DFT results

Within DFT (PBEsol), iron at the manganese position in a sheet of manganese sulfide MnS2 (dopant: Fe, 8.33%) is found to have a density of states within about 0.4 eV of the Fermi level of 0.425 states/eV per atom, a spin polarisation near the Fermi level of -28.06 %, a net spin moment of the cell of 30.99 μB and a largest spin moment on one atom of 2.613 μB.
Within TM, a neutral H interstitial in Hf5ZrC3N3 [P3m1] (36-atom cell) is found to have a density of states within about 0.4 eV of the Fermi level of 0.215 states/eV per atom.
SrPdAu4 [P-6m2] was studied in HSE06 hybrid DFT (remark: doubtful), where its density of states within about 0.4 eV of the Fermi level equals 0.210 states/eV per atom.
Within r2SCAN meta-GGA, the strontium palladium arsenide Sr2Pd4As3 [C2] is found to have a density of states within about 0.4 eV of the Fermi level of 0.391 states/eV per atom.
Gold at the magnesium position in Mg2Y3Al intermetallic [P-3m1] (on 1 of 12 sublattice sites) was studied in optPBE-vdW, where its density of states within about 0.4 eV of the Fermi level equals 0.863 states/eV per atom.
Ba2CaRuFe2O9 [P-3m1] was studied in PBEsol+U, where its density of states within about 0.4 eV of the Fermi level equals 0.377 states/eV per atom, its spin polarisation near the Fermi level equals 59.33 % and its largest spin moment on one atom equals 4.068 μB.
Within DFT (PBEsol), cadmium at the aluminum position (next to 6 Ag, 7 Al and 1 Y) in YAg5Al7 intermetallic [C2] (on 1 of 14 sublattice sites) is found to have a density of states within about 0.4 eV of the Fermi level of 0.257 states/eV per atom.
Within optB88-vdW, Nb2V3Tl intermetallic [Amm2] is found to have a density of states within about 0.4 eV of the Fermi level of 0.960 states/eV per atom.
Within HSE06 hybrid DFT, δ-MoN [P6_3mc] is found to have a density of states within about 0.4 eV of the Fermi level of 0.264 states/eV per atom.
A neutral boron interstitial in calcium lanthanum cobalt phosphide CaLaCo4P4 [P4/mmm] (40-atom simulation cell) was studied in HISS, where its density of states within about 0.4 eV of the Fermi level equals 0.246 states/eV per atom, its spin polarisation near the Fermi level equals 4.57 %, its net spin moment of the cell equals 20.32 μB and its largest spin moment on one atom equals 1.446 μB.
Within MS1, Nb4SnC2P [P-6m2] is found to have a density of states within about 0.4 eV of the Fermi level of 0.411 states/eV per atom.
Nb2Te3 [C2/m] was studied in MN15-L, where its density of states within about 0.4 eV of the Fermi level equals 0.549 states/eV per atom.
the zirconium silicide Zr2Si [I4/mcm] was studied in DFT-LDA, where its density of states within about 0.4 eV of the Fermi level equals 0.613 states/eV per atom.
Within r2SCAN meta-GGA, W substituting for Sc in rock-salt ScS [Fm-3m] (1 in 16) is found to have a density of states within about 0.4 eV of the Fermi level of 0.512 states/eV per atom.
Within EV93, magnesium at the manganese position in L12 MnNi3 (dopant: Mg, 25%) is found to have a density of states within about 0.4 eV of the Fermi level of 0.983 states/eV per atom, a spin polarisation near the Fermi level of -7.74 %, a net spin moment of the cell of 15.78 μB and a largest spin moment on one atom of 3.249 μB.
Pb substituting for Ga (site 1 of 3) in Sr2NiZn3Ga4 [C222] (1 in 12) was studied in N12, where its density of states within about 0.4 eV of the Fermi level equals 0.477 states/eV per atom.
Tantalum at the molybdenum position (next to 4 S and 2 Se) in MoVS3Se [P1] (on 1 of 4 sublattice sites) was studied in vdW-DF, where its density of states within about 0.4 eV of the Fermi level equals 0.594 states/eV per atom, its spin polarisation near the Fermi level equals -3.94 %, its net spin moment of the cell equals 1.576 μB and its largest spin moment on one atom equals 0.517 μB.
Within r2SCAN meta-GGA, zinc at the aluminum position in Rh5Al intermetallic [Cmmm] (on 1 of 6 sublattice sites) is found to have a density of states within about 0.4 eV of the Fermi level of 1.102 states/eV per atom.
MgAg6Bi [P-6m2] was studied in TM, where its density of states within about 0.4 eV of the Fermi level equals 0.340 states/eV per atom.
the strontium zinc gallium germanide Sr2Zn4Ga3Ge [C222] was studied in DFT (PBEsol), where its density of states within about 0.4 eV of the Fermi level equals 0.353 states/eV per atom.
Within DFT (PBEsol), Ta substituting for Zr (site 2 of 5) in Hf3Zr5N8 [P3m1] (20% Ta) is found to have a density of states within about 0.4 eV of the Fermi level of 0.268 states/eV per atom.
Within optPBE-vdW, Hf substituting for Mo (site 3 of 3) in Ta6WMo5 [C2/m] (1 in 10) is found to have a density of states within about 0.4 eV of the Fermi level of 0.790 states/eV per atom.
Within BLYP, a neutral bismuth vacancy (site 2 of 4) in Ca4Ag3Bi8 intermetallic [P-4m2] (30-atom simulation cell) is found to have a density of states within about 0.4 eV of the Fermi level of 0.463 states/eV per atom.
Neutral cobalt on the silicon site (3-fold site) in cobalt hafnium silicide Co2Hf3Si4 [C2/m] (27-atom simulation cell) was studied in DFT (PBEsol), where its density of states within about 0.4 eV of the Fermi level equals 0.589 states/eV per atom.
Sulfur at the carbon position in iron cobalt gallium carbide Fe2CoGaC [P2/m] (on 1 of 6 sublattice sites) was studied in r2SCAN+rVV10, where its density of states within about 0.4 eV of the Fermi level equals 0.543 states/eV per atom, its spin polarisation near the Fermi level equals -40.38 %, its net spin moment of the cell equals 31.98 μB and its largest spin moment on one atom equals 2.285 μB.
Within HSE06 hybrid DFT, iron at the ruthenium position in K2NiF4-type Sr2RuO4 (on 1 of 5 sublattice sites) (remark: doubtful: the average over energy may be far from the value at the Fermi level itself, and can even change the other way) is found to have a density of states within about 0.4 eV of the Fermi level of 0.090 states/eV per atom.
A neutral niobium vacancy (site 2 of 3) in Ti4Nb3 intermetallic [P2_1/m] (28-atom simulation cell) was studied in BLYP, where its density of states within about 0.4 eV of the Fermi level equals 1.506 states/eV per atom.
Ba2Sr2Au2O [I4/mmm] was studied in r2SCAN meta-GGA, where its density of states within about 0.4 eV of the Fermi level equals 0.604 states/eV per atom.
Neutral tantalum on the aluminum site in Ta2WAl intermetallic [P4/mmm] (32-atom simulation cell) was studied in DFT-LDA, where its density of states within about 0.4 eV of the Fermi level equals 0.627 states/eV per atom.
Within r2SCAN meta-GGA, MgHf2Ga9 intermetallic [P4/mmm] is found to have a density of states within about 0.4 eV of the Fermi level of 0.364 states/eV per atom.
Within r2SCAN+SOC, ZnNbF6 [R-3] (remark: doubtful: the average over energy may be far from the value at the Fermi level itself, and can even change the other way) is found to have a density of states within about 0.4 eV of the Fermi level of 0.933 states/eV per atom.
A neutral Si vacancy (site 3 of 5) in Si5C3 [P3m1] (32-atom cell) was studied in HSE06 hybrid DFT, where its density of states within about 0.4 eV of the Fermi level equals 0.086 states/eV per atom.